First-principles data

Pb7SnTe8 in Fm-3m, no. 225, neutral lead vacancy defect, Wyckoff 4a, (x, y, z) = (0, 0, 0), Pb-rich chemical potentials by r²SCAN+rVV10 → defect formation energy 1.29 eV
cubic Ti2C, neutral titanium vacancy defect, in the titanium-rich limit by r2SCAN meta-GGA → defect formation energy 5.01 eV
YMnSi in P4/nmm, no. 129, neutral yttrium vacancy defect, in the yttrium-rich limit by r2SCAN meta-GGA → defect formation energy 3.45 eV
Nb7Ni6 in R-3m, neutral Nb vacancy, site 6c at 0 0 0.35, Nb-rich by r2SCAN meta-GGA → defect formation energy 2.21 eV
enstatite (MgSiO3), neutral magnesium vacancy defect, 8c site (0.14, 0.12, 0.51), under Mg-rich conditions by r2SCAN meta-GGA → defect formation energy 9.81 eV
Ni2MnAl in Fm-3m, neutral Ni vacancy, Ni-rich by r2SCAN meta-GGA → defect formation energy 0.91 eV
Mg2Ir3Sb in P-3m1, neutral Mg vacancy, Mg-rich by r2SCAN meta-GGA → defect formation energy 1.87 eV
zincblende CdSe in F-43m, no. 216, neutral cadmium vacancy defect, in the cadmium-rich limit by r²SCAN+rVV10 → defect formation energy 3.79 eV
Mn11Ge8 in Pnma, no. 62, neutral manganese vacancy defect, 4c site (0.37, 0.25, 0.49), under Mn-rich conditions by r2SCAN meta-GGA → defect formation energy 0.89 eV
Ni2HfSb in P6_3/mmc, no. 194, neutral nickel vacancy defect, in the nickel-rich limit by r2SCAN meta-GGA → defect formation energy 0.69 eV
alpha-MoO3, neutral molybdenum vacancy defect, in the molybdenum-rich limit by r²SCAN+rVV10 → defect formation energy 11.72 eV
HgZn3Se4 in Pmn2_1, no. 31, neutral zinc vacancy defect, Wyckoff 2a, (x, y, z) = (0, 0.83, 0.49), Zn-rich chemical potentials by r²SCAN+rVV10 → defect formation energy 3.29 eV
TiSb2 in I4/mcm, no. 140, neutral titanium vacancy defect, in the titanium-rich limit by r2SCAN meta-GGA → defect formation energy 2.20 eV
SnPO3F in P2_1/c, no. 14, neutral fluorine vacancy defect, in the fluorine-rich limit by r²SCAN+rVV10 → defect formation energy 5.40 eV
Heusler Co2TiSn in Fm-3m, no. 225, neutral cobalt vacancy defect, in the cobalt-rich limit by r2SCAN meta-GGA → defect formation energy 0.81 eV
YTi2Ga4 in I4/mmm, no. 139, neutral gallium vacancy defect, in the gallium-rich limit by r2SCAN meta-GGA → defect formation energy 2.15 eV